Formula & Space group & Theory & Main peak position of the TDDFT energy-loss function [eV] \\
\hline
Zn2Al2S5 & P21 & time-dependent r2SCAN & 18.4 \\